Computed values

1. MgCp2 adsorbed on bare NiAl(110), coverage 1.08 per nm², intact: rev-vdW-DF2 (remark: partly dissociated, with a bond stretched by over 18%) shortest bond from adsorbate Mg to surface Ni 2.71 Å